MnFeNi2Ge2 (P-6m2) (2 + 2 superlattice) was studied in PET-OMat-S (machine-learned potential), where its Voigt–Reuss–Hill shear modulus equals 51.00 GPa and its VRH Young's modulus equals 135.5 GPa.
Fe2Pt3PdNi2 (Pmm2) was studied in SevenNet-0 (machine-learned potential), where its Voigt–Reuss–Hill shear modulus equals 58.37 GPa and its VRH Young's modulus equals 158.0 GPa.
Hg2SeS (P3m1, No. 156) was studied in MACE-MPA-0 (machine-learned potential), where its Voigt–Reuss–Hill shear modulus equals 12.89 GPa, its VRH Young's modulus equals 35.12 GPa, its stiffness matrix element C11 equals 59.29 GPa, its stiffness matrix element C12 equals 35.80 GPa, its stiffness matrix element C13 equals 29.55 GPa and its stiffness matrix element C33 equals 75.41 GPa.
Within PET-OMat-S (machine-learned potential), CoIrNi2Cu4 (Pc) (2 + 2 superlattice) is found to have a Voigt–Reuss–Hill shear modulus of 69.15 GPa, a VRH Young's modulus of 183.0 GPa, a Hill-averaged Poisson ratio of 0.323, a polycrystalline longitudinal sound velocity of 4.930 km s⁻¹, a S-wave velocity of the polycrystalline material of 2.519 km s⁻¹ and a ΘD (elastic) of 368.4 K.
Within PET-MAD-S 1.6 (machine-learned potential), Mg2Zn2S2SeTe (P1, No. 1) (superlattice period 2 + 2) is found to have a Voigt–Reuss–Hill shear modulus of 21.49 GPa, a VRH Young's modulus of 56.99 GPa, a Hill-averaged Poisson ratio of 0.326, a polycrystalline longitudinal sound velocity of 4.643 km s⁻¹, a S-wave velocity of the polycrystalline material of 2.360 km s⁻¹ and a ΘD (elastic) of 272.2 K.
Within PET-OMAD-S (machine-learned potential), CsSnBrI2 perovskite (P4/mmm, No. 123) is found to have a Voigt–Reuss–Hill shear modulus of 7.50 GPa, a VRH Young's modulus of 19.74 GPa, a stiffness matrix element C11 of 44.09 GPa, a stiffness matrix element C12 of 3.21 GPa, a stiffness matrix element C13 of 5.14 GPa and a stiffness matrix element C33 of 45.86 GPa.
Within MACE-MPA-0+D3(BJ) (machine-learned potential), AlGaP2 (P-4m2, No. 115) (superlattice period 3 + 3) is found to have a Voigt–Reuss–Hill shear modulus of 41.81 GPa, a VRH Young's modulus of 109.0 GPa, a Hill-averaged Poisson ratio of 0.303, an empirically predicted hardness HV of 6.313 GPa, a polycrystalline longitudinal sound velocity of 6.738 km s⁻¹ and a S-wave velocity of the polycrystalline material of 3.580 km s⁻¹.
Within PET-OMat-S (machine-learned potential), CoRh (P4/mmm, No. 123) (superlattice period 1 + 1) is found to have a Voigt–Reuss–Hill shear modulus of 118.8 GPa, a VRH Young's modulus of 225.3 GPa, a Hill-averaged Poisson ratio of -0.051, a polycrystalline longitudinal sound velocity of 4.556 km s⁻¹, a S-wave velocity of the polycrystalline material of 3.299 km s⁻¹ and a ΘD (elastic) of 459.5 K.